Calculated properties

crystal & space group & theory & volume [Å³ per atom] \\
\hline
NbTaY$_{5}$O$_{12}$ & #5 & r²SCAN & 13.4 \\
Ga$_{2}$NiLu$_{3}$Ge$_{3}$ & #189 & GGA-PBEsol & 18.0 \\
ordered Mg$_{0.75}$Hg$_{0.25}$Te$_{0.25}$Se$_{0.75}$ & #160 & PET-OMat-S (machine-learned potential) & 29.5 \\
Pd$_{3}$Au$_{4}$FeMn & #8 & GGA-PBEsol & 15.3 \\
PtSnVS$_{6}$ & #8 & rVV10 & 20.4 \\
BaNiF$_{6}$ (barium hexafluoronickelate(IV)) & #166 & r2SCAN+rVV10 & 13.2 \\
CoIr$_{2}$Pt$_{3}$ & #65 & MACE-MPA-0 (machine-learned potential) & 14.6 \\
CdCu$_{2}$SiTe$_{4}$ & #42 & GGA-PBEsol & 27.4 \\